Task: estimate the rev-vdW-DF2 result for the reaction Mo(PhEt)2* + O* → Mo(PhEt)* + cyclo[C(CH2CH3)(O)CHCHCHCHCH]* on Mo(110) (PhEt: ethylbenzene) (remark: this method missed its lab check; the path may rise further; only an estimate, as no saddle converged).
Answer: transition-state energy relative to the separately adsorbed reactants 1.45 eV

Q: What does optB88-vdW//rev-vdW-DF2 give for cyclo[C(CHCH2)CHCHCHCH]* + O* → cyclo[C(CHCH)CHCHCHCH]* + OH* on Ru(0001) (remark: the same calculation in rev-vdW-DF2 missed its lab check)?
A: The transition-state energy relative to the separately adsorbed reactants is 1.67 eV.